Calculated properties

When tin silicide (SnSi5) (Imm2) (at 1.5 GPa) is calculated with optB86b-vdW (remark: doubtful: the gap is so narrow that the bands may be inverted), the CBM effective mass is 0.27 m₀. We ran DFT-LDA on MgCdHgTe3 (P3m1) and found that its CBM effective mass is 0.05 m₀. When Mg3Cd3Zn2O8 (Pmm2) (+3% biaxial strain in the (001) plane) is calculated with GGA-PBE, the CBM effective mass is 0.18 m₀. When GaAlInYO6 (R3) is calculated with GGA-PBEsol, the CBM effective mass is 0.32 m₀. When Mo2W2SSe7 (P3m1) (-1.6% biaxial strain in the (0001) plane) is calculated with optB88-vdW, the CBM effective mass is 0.59 m₀. When HfSi5N8 (Pm) (on the lattice of GeSi5N8) is calculated with GGA-PBE (remark: doubtful), the CBM effective mass is 0.94 m₀. We ran PBE+D3 on Mg3B2Se6 (Pnnm) and found that its CBM effective mass is 0.63 m₀. We ran GGA-PBE on TlGaSe2 (I222) (remark: doubtful: the gap is so narrow that the bands may be inverted) and found that its CBM effective mass is 0.23 m₀.